First-principles data

Calculations on the (121) surface plane of orthorhombic CaLuAlO4 [Pnma, #62] with DFT (r2SCAN) yield a specific surface energy of 1.25 J m⁻². With DFT (r2SCAN), we obtain for FeAs3 [C2/c] an enthalpy of formation of -0.05 eV/atom. Calculations on tetragonal CsRbS4 [I-42d, #122] with r²SCAN+rVV10 yield a density of 2.88 g/cm³, an energy relative to the most stable decomposition products of 33 meV per atom and an atomization energy per atom of 3.15 eV/atom. Calculations on the (01-12) surface plane of trigonal Li4Ba3SrP4 [P-3m1, #164] with DFT (r2SCAN) (remark: perhaps lowered by a distortion) yield a specific surface energy of 0.62 J m⁻².